DFT results

compound & symmetry & case & theory & remark & result \\
\hline
a C dangling bond (backed by three Si) with added F near the interface of SiO2 on the polar faces of 4H-SiC & - & 1.0 Å into the 4H-SiC from interface 2, the C face, (000-1), of 4H-SiC against SiO2 & DFT-HSE06 & one site in one model; the site was built around H, so may be tight; a lower structure may be missing; not checked against measurements & binding energy (positive if bound) relative to interstitial F 7.3 Å into the 4H-SiC (Fermi level at the VBM of 4H-SiC) 3.53 eV; binding energy (positive if bound) relative to interstitial F 7.3 Å into the 4H-SiC (Fermi level at mid-gap of 4H-SiC) 4.16 eV; binding energy (positive if bound) relative to interstitial F 7.3 Å into the 4H-SiC (Fermi level at the CBM of 4H-SiC) 1.22 eV \\
HN(CH$_3$)$_2$ adsorbed on the Mo (321) facet & - & - & RPBE//rev-vdW-DF2 & the same calculation in rev-vdW-DF2 missed its lab check & adsorption energy (negative if bound) -0.70 eV; formation energy (against CH4(g), NH3(g) and H2(g)) 1.49 eV \\
rock-salt SnAs & - & - & DFT-PBEsol & not checked against measurements & squared Drude plasma energy 78.8 eV² \\
aqueous acid attack by H$_3$O⁺ on cluster-modeled HfO$_2$ (Hf(OH)$_3$-OHf(OH)$_3$) with hydrolytic Hf-O bond rupture & - & 1 further explicit water, etchant at 1 mol/L, hydrolysis & PBE0-D3(BJ)/SMD//B3LYP-D4 & this method missed its lab check; includes the metal's uptake of water; the metal may hold too few waters; with so few waters the separated reactants lie too high, so the etchant seems too reactive; forms with a further bridge, which can be much lower, were left out & Gibbs energy of the reactant complex relative to the separated reactants (25 °C) -71.7 kJ/mol; Gibbs energy of the transition state relative to the separated reactants (Hf-O breaks, 25 °C) -18.0 kJ/mol; Gibbs energy of the product complex relative to the separated reactants (25 °C) -25.7 kJ/mol \\
gaseous AsMe2F & - & - & PBE0-D3(BJ) & - & dipole moment 2.49 D; HOMO energy -7.21 eV; theoretical HOMO-LUMO gap 6.77 eV; zero-point energy 198.6 kJ/mol; standard entropy at 298 K 332 J/(mol K); harmonic wavenumber of the strongest infrared band 643 cm-1 \\
As_Mo in Mo$_3$Si(110) (Si-terminated, site depth 4.1 Å) & - & - & rev-vdW-DF2 & this method missed its lab check on pure metals & substitution energy (As taken from gaseous AsH3 minus 3/2 H2, Mo returned to solid Mo) 0.94 eV \\
amorphous In-Ga-Zn oxide (In:Ga:Zn = 4:1:1) & - & H atom (neighbours In at 1.80 Å (which has 4 O), In at 2.29 Å (5 O); nearest O at 2.64 and 2.67 Å) at an O vacancy holding two H (charge +2; as one H on metal and a hydroxyl; the missing O was bonded to 2 In, 1 Ga and 1 Zn; nearest metals In at 1.6 Å, Ga at 2.4 Å, In at 2.5 Å, Zn at 2.8 Å and In at 3.7 Å) & HSE06 on r2SCAN geometries & such values missed their lab check, which had only other elements; a learned potential made the glass & quadrupole coupling C_Q of ²H 0.051 MHz; field-gradient asymmetry η 0.19 \\
θ-TaN(0001), with a full layer of NH in the places of the next N & - & reaction N-H* + HfCl4 → N-HfCl3* + HCl (first ligand exchange), 0.89 nm² supercell & r2SCAN+rVV10 & - & length of the new Hf-N bond in the product 2.08 Å \\
Pd vacancy on the Pd/Si-terminated (10$\bar{1}$0) surface of Fe$_2$P-type Pd$_2$Si & - & bulk-truncated surface, most stable termination & DFT-PBEsol & the same calculation in r2SCAN missed its lab check on pure metals' adatoms; a lower path may exist; the crystal distorts easily, so it may depend on the cell & migration barrier (across [001]) 1.56 eV; activation energy of diffusion, formation plus migration (across [001], stoichiometric crystal at 300 °C) 1.94 eV \\
decomposition of adsorbed SiClF$_3$ to adsorbed SiClF$_2$ and adsorbed F on the silicon-terminated (10$\bar{1}$1) face of hexagonal MoSi$_2$ & - & - & harmonic transition-state theory on optB88-vdW//rev-vdW-DF2 & the same calculation in rev-vdW-DF2 missed its lab check on barriers & log10 of the forward rate constant in s⁻¹ (200 °C) 2.1; log10 of the forward rate constant in s⁻¹ (300 °C) 3.8; log10 of the forward rate constant in s⁻¹ (400 °C) 5.0; log10 of the backward rate constant in s⁻¹ (300 °C, per site at unit coverages) 1.9; log10 of the reaction probability per collision from the gas (300 °C) -9.0 \\
amorphous oxide of In and Zn in the atomic ratio 1:3 & - & O atom (bonded to 4 Zn; 2.03 Å from the defect) at interstitial H (charge -1; as a hydroxyl; nearest metals Zn at 2.3 Å, Zn at 2.5 Å, Zn at 2.6 Å, In at 2.7 Å and Zn at 3.0 Å) & HSE06 on r2SCAN geometries & such values missed their lab check; a learned potential made the glass; it may ionize in a larger cell; metals trap two of the electrons, and in HSE06 such forms are almost never as stable as charge +1 & quadrupole coupling C_Q of ¹⁷O -2.55 MHz \\
sinoite (Si$_2$N$_2$O) & - & silicon vacancy, q = 0 & DFT-r2SCAN & such values missed their lab check & initial-state N 1s binding-energy shift from the perfect crystal (one atom 2.8 Å from the defect's centre) 0.43 eV; initial-state O 1s binding-energy shift from the perfect crystal (one atom 3.0 Å from the defect's centre) -0.17 eV; initial-state N 1s binding-energy shift from the perfect crystal (one atom 3.7 Å from the defect's centre) -0.18 eV; initial-state N 1s binding-energy shift from the perfect crystal (one atom 3.8 Å from the defect's centre) -0.28 eV; initial-state N 1s binding-energy shift from the perfect crystal (one atom 4.3 Å from the defect's centre) -0.59 eV; initial-state N 1s binding-energy shift from the perfect crystal (one atom 4.6 Å from the defect's centre) -0.57 eV \\
a-SiO$_2$/β-Ga$_2$O$_3$($\bar{2}$01) & - & O atom (bonded to 2 Si at 1.66 to 1.70 Å and 1 Ga at 2.12 Å; 1.5 Å into the amorphous SiO2 from the interface) in a stack & PBEsol ΔSCF on HSE06 geometries & atoms' shifts narrowly missed their lab check; one small model of the interface; includes this model's interface dipole & core-level O 1s binding-energy shift (relative to the mean line inside the β-Ga2O3) 1.76 eV; initial-state part of the O 1s shift (relative to the mean line inside the β-Ga2O3) 0.87 eV; final-state (screening) part of the O 1s shift (relative to the mean line inside the β-Ga2O3) 0.89 eV \\
the gas-phase dissociation AlH2I → AlHI + H & - & - & r2SCAN-D4//ωB97X-D3(BJ) & not checked against measurements & bond dissociation energy at 0 K 3.31 eV \\
reaction HI* → H* + I* on Al/Ni-terminated NiAl(110) precovered with 4.3 I per nm² & - & supercell area of 0.94 nm² & harmonic transition-state theory on rev-vdW-DF2 & this method missed its lab check on clean surfaces' barriers & log10 of the forward rate constant in s⁻¹ (200 °C) 13.0; log10 of the forward rate constant in s⁻¹ (300 °C) 12.9; log10 of the forward rate constant in s⁻¹ (400 °C) 12.8; log10 of the backward rate constant in s⁻¹ (300 °C, per site at unit coverages) 4.6 \\
polar orthorhombic HfO$_2$ & Pca2$_1$, orthorhombic & titanium at the hafnium position next to the oxygen vacancy, lowest-energy structure taken separately for each charge & DFT-HSE06 & not checked against measurements & relaxation volume (charge +1, Fermi level at the valence band top) -2.6 Å³; relaxation volume (charge +1, Fermi level at the conduction band bottom) -1.2 Å³ \\
(101) surface of α-cristobalite SiO$_2$ bearing 2.4 trimethylsiloxy and 2.4 OH groups per nm² & - & etch step (*O)Si(CH3)3 + HBr(g) → (*O)SiBr(CH3)2 + CH4(g) (HBr replacing CH3), 1.63 nm² supercell & transition-state theory on ωB97M-V//r2SCAN+rVV10 & r2SCAN+rVV10 missed its lab check on barriers & log10 of the rate of crossing the barrier in s⁻¹ (from the gas at 1 Torr, per free site, 25 °C) -18.1; log10 of the rate of crossing the barrier in s⁻¹ (from the gas at 1 Torr, per free site, 250 °C) -9.3; log10 of the rate of crossing the barrier in s⁻¹ (from the gas at 1 Torr, per free site, 600 °C) -4.5; log10 of the rate constant of crossing the barrier in s⁻¹ (from the adsorbed state, 25 °C) -13.0; log10 of the rate constant of crossing the barrier in s⁻¹ (from the adsorbed state, 250 °C) -2.1; log10 of the rate constant of crossing the barrier in s⁻¹ (from the adsorbed state, 600 °C) 3.7 \\
5-layer stack of WSe2 in AbA BcB CaC BcB AbA stacking & - & stacking listed bottom to top, anions in uppercase & HSE06-D3(BJ) on r2SCAN+rVV10 geometries & not checked against measurements & electrostatic potential step (vacuum above minus below) 0.0 mV; out-of-plane 2D polarization (positive upward) 0.000 pC/m \\
otherwise H-covered 4H-SiC(000-1) with bilayer steps & - & reaction NH3(g) → NH2* + H* (dissociative adsorption; NH2 goes to the Si atom and H to the C atom) at an atom of a step's edge and a top atom bonded to it (bare Si and bare C), 2.62 nm² cell & RPBE//r2SCAN+rVV10 & r2SCAN+rVV10 missed its lab check on barriers & activation barrier (from the adsorbed state) 0.49 eV; transition-state energy (relative to the separated reactants) -0.23 eV; reverse barrier 2.29 eV \\
Ru(0001) (clean surface) & - & (2,4-dimethylpentadienyl)(ethylcyclopentadienyl)ruthenium adsorbed on a full inhibitor layer of (dimethylamino)trimethylsilane (bound by SiMe3(NMe2) → SiC5H14N* + ½ H2; 1.9 per nm²), surface cell area 1.57 nm² & r2SCAN+rVV10 & not checked against measurements & molecular adsorption energy (negative if bound) -0.70 eV \\
the gas-phase dissociative ionization e⁻ + HfClBr → HfBr⁺ + Cl + 2 e⁻ & - & - & r2SCAN-D4//ωB97X-D3(BJ) & not checked against measurements & thermochemical threshold energy at 0 K 12.19 eV \\
amorphous In-Ga oxide (In:Ga = 2:1) & - & O atom (bonded to 1 In and 2 Ga; 2.54 Å from the defect) at interstitial H (charge -1; as H on metal; nearest metals In at 1.9 Å, Ga at 2.4 Å, In at 2.6 Å, Ga at 2.9 Å and In at 3.0 Å) & HSE06 on r2SCAN geometries & such values missed their lab check; a learned potential made the glass; usually not the lowest form at this charge & quadrupole coupling C_Q of ¹⁷O 5.83 MHz \\
AuAl & P2$_1$/m, monoclinic & gold–aluminum divacancy, unit cell angle β = 92° & DFT-r2SCAN & not checked against measurements & binding energy (positive if they attract) (Al vacancy and Au vacancy) 0.19 eV \\
dissociation of adsorbed SiH$_2$Cl into SiHCl* and H* on Si-terminated Mo$_5$Si$_3$(110) & - & - & harmonic transition-state theory on optB88-vdW//rev-vdW-DF2 & the same calculation in rev-vdW-DF2 missed its lab check on barriers & log10 of the forward rate constant in s⁻¹ (200 °C) 5.6; log10 of the forward rate constant in s⁻¹ (300 °C) 7.0; log10 of the forward rate constant in s⁻¹ (400 °C) 8.0; log10 of the backward rate constant in s⁻¹ (300 °C, per site at unit coverages) 6.0 \\
TiSi$_2$(001) (Strukturbericht C54, clean surface) & - & surface Ti atom (bonded to 8 Si, and to N of the adsorbate; 0.1 Å above the adsorbate-free surface's top heavy atom) beside intact adsorbed HNMe2, coverage = 0.64/nm2 & r2SCAN ΔSCF on r2SCAN+rVV10 geometries & its lab check passed, but had no case like this; the thin slab distorts; the surface is metastable, as it has a lower form & core-level Ti 2p3/2 binding-energy shift (relative to the substrate's own line) 0.70 eV; initial-state part of the Ti 2p3/2 shift (relative to the substrate's own line) 1.06 eV; final-state (screening) part of the Ti 2p3/2 shift (relative to the substrate's own line) -0.36 eV \\
sulfur at the Σ7 (111) twist boundary in face-centered cubic copper & - & solute concentration at the boundary of 1 atom/1.16 nm² & DFT-r2SCAN & only its sign was checked against measurements & Rice-Wang change in the work of separation per solute atom (negative if embrittling) (solute left where the cleavage finds it) -1.00 eV; change in the work of separation per area (solute left where the cleavage finds it) -0.14 J/m² \\
N on Si's site near the interface of Al2O3 on Si(001) & - & d = 3.5 Å into Si, interface 1: upper Si(001)/Al$_2$O$_3$ & TASK & one site in one model; shallow levels aren't counted; includes a wider rearrangement of the stack & stable charge with the Fermi level at the VBM of Si 1 e; stable charge with the Fermi level at the CBM of Si -1 e \\
rubidium–cesium neutral-atom pair in isolation & - & pair energy minus the sum of the isolated-atom energies, lowest state found & scalar-relativistic CCSD(T) & not checked against measurements & interaction energy (0.4 Å apart) 5491.1 eV; interaction energy (0.45 Å apart) 3915.3 eV; interaction energy (0.5 Å apart) 2902.5 eV; interaction energy (0.6 Å apart) 1699.6 eV; interaction energy (0.7 Å apart) 1018.2 eV; interaction energy (0.8 Å apart) 624.0 eV \\
the gas-phase dissociative electron attachment e⁻ + Si(NSi2H6) → Si + NSi2H6⁻ & - & - & PBE0-D3(BJ)//ωB97X-D3(BJ) & not checked against measurements & thermochemical threshold energy at 0 K 1.59 eV \\
Si & Fd$\bar{3}$m, cubic & Rh dopant on the Si lattice site at the positive (interstitial) Frank partial, Burgers vector 1/3⟨111⟩, line along ⟨110⟩, fault plane (111), core structure: 5/7 ring, with every atom fourfold, one defect per 15.4 Å of line & dielectric-dependent r2SCAN hybrid on r2SCAN geometries & the same calculation in r2SCAN missed its lab check & binding energy to the dislocation (positive if they attract, Fermi level at mid-gap, charge 0 at the core and +1 in the bulk) 1.34 eV \\
silyl-transfer reaction Al(C$_2$H$_5$)$_3$ + Si$_2$H$_6$ → Al(C$_2$H$_5$)$_2$(SiH$_3$) + SiH$_3$CH$_2$CH$_3$ in the gas phase & - & - & PW6B95-D3(BJ)//ωB97X-D3(BJ) & not checked against measurements & activation enthalpy at 298 K (from separated reactants, singlet path) 98.6 kJ/mol \\
Al(CH3)3 adsorbed on Rh(211) & - & - & optB88-vdW//rev-vdW-DF2 & the same calculation in rev-vdW-DF2 missed its lab check; some starts fell apart, so it may be short-lived & adsorption energy (negative if bound) -2.24 eV; formation energy (against Al(s), CH4(g) and H2(g)) -0.42 eV \\